Simulation summary

substitutional As on Si sites at the (101) twin boundary of MnP-type NiSi, one solute atom per 1.01 nm² by RPBE (remark: not checked against measurements) -> minimum segregation energy over all sites, relative to a substitutional site in bulk NiSi (negative if bound) -0.25 eV